First-principles data

[DFT-r2SCAN] non-crystalline In–Ga–Zn oxide with [In]:[Ga]:[Zn] = 1:4:1, O atom (bonded to 3 Ga and 1 Zn; 2.88 Å from the defect) at interstitial H (charge -1; as H on metal; nearest metals Ga at 1.6 Å, Ga at 2.1 Å, In at 3.1 Å, Ga at 3.3 Å and Ga at 3.4 Å) (remark: not checked against measurements; a learned potential made the glass; usually not the lowest form at this charge; includes a lasting rearrangement of the glass; without the cell's charged background, about 0.2 eV higher per unit of positive charge; with the core hole its sign may differ): initial-state O 1s binding-energy shift (relative to its element's mean in the defect-free film) = 0.47 eV, initial-state O 1s binding-energy shift (relative to the same atom without the defect) = 0.12 eV
[DFT-r2SCAN] amorphous In-Ga-Zn oxide (In:Ga:Zn = 5:1:6), O atom (bonded to 2 In and 2 Zn; 3.84 Å from the defect) at an O vacancy (charge +2; the missing O was bonded to 2 In and 2 Zn; nearest metals Zn at 2.1 Å, In at 2.2 Å, In at 2.3 Å, Zn at 2.4 Å and Zn at 3.2 Å) (remark: not checked against measurements; a learned potential made the glass; without the cell's charged background, about 0.2 eV higher per unit of positive charge; with the core hole its sign may differ): initial-state O 1s binding-energy shift (relative to its element's mean in the defect-free film) = -0.23 eV, initial-state O 1s binding-energy shift (relative to the same atom without the defect) = 0.05 eV